Calculated properties

r²SCAN+rVV10 gives iridium cluster (4 atoms) on SiO₂ (α-cristobalite, (101) surface, 4.9 Si-CH₃ per nm²) (lowest-energy flat-lying configuration) a shortest Ir-Ir distance in the cluster of 2.39 Å, a shortest bond length to surface H of 1.75 Å, a Bader net charge on the supported cluster (positive = electron-deficient) of -0.01 e, a sum of the Hirshfeld spin moments of the cluster atoms of 3.8 μB and an energy to detach the cluster from the support with its shape held frozen (positive if bound) of 1.03 eV.